Within PET-OMat-S (machine-learned potential), MoN2Ta in P4/mmm, No. 123 is found to have an E_form of -0.55 eV/atom. Within r2SCAN+rVV10, BaSrZrSnO6 in F-43m is found to have an E_form of -3.11 eV/atom.